Computed values

rhombohedral Mo2W3Nb2 in R-3m, neutral vacancy on the Nb sublattice, 28-atom cell, chemical potentials of the pure elements by LDA (remark: doubtful: it includes the strain energy of another functional's geometry) -> formation energy 4.52 eV
monoclinic InYSe3 in P21/m by GW (G₀W₀@PBE) -> calculated electronic band gap 2.31 eV
Mg2Pb2SnS5 in R3m by HISS -> calculated largest gap near EF 0.911 eV, calculated HOMO-LUMO gap 0.911 eV
Li2TeI6, Sb dopant on a Te site in a sheet, 1/7 substitution by PBEsol+D3 -> conduction band minimum below the vacuum level 5.99 eV
monoclinic CdCu2GeS3Te in Cm, (010) facet, film thickness 15.8 Å by HSE06 -> conduction band minimum below the vacuum level 4.23 eV
triclinic Ni13V2 in P-1, (001) facet, film thickness 12.3 Å by HSE06 (remark: doubtful: it includes the strain energy of another functional's geometry) -> surface energy σ 2.40 J m-2
tetragonal Mo5Ta3 in I4mm, (100) facet, film thickness 6.7 Å by PET-OMAD-S (machine-learned potential) -> surface energy σ 2.98 J m-2
CoPt3 in I4/mmm by r2SCAN+rVV10 -> density of states N(E) averaged over approximately EF ± 0.2 eV 1.017 states/eV per atom, average Fermi velocity 3.201 10⁵ m/s, spin polarization ratio near the Fermi energy -29.71 %, highest spin moment of any atom 2.209 μB [experiment: CoPt3 (L1_2 ordered, Pm-3m): ordered moment = 1.64 μB (for Co, bulk, chemically ordered, polarized neutron scattering)]